Computed values

reaction Co(CH3C(CH2)CH3)(tmeda)Cl* → Co(tmeda)Cl* + CH3C(CH2)CH3* on Al/Co-terminated CoAl(110), tmeda: tetramethylethylenediamine; rev-vdW-DF2; Co–C distance in the transition state, breaking bond: 2.68 angstrom; TS imaginary mode frequency with a frozen slab (absolute value): 117 cm-1; net Bader charge of the adsorbate at the transition state: -0.80 e; change in forward activation energy on including zero-point energy: 0.02 eV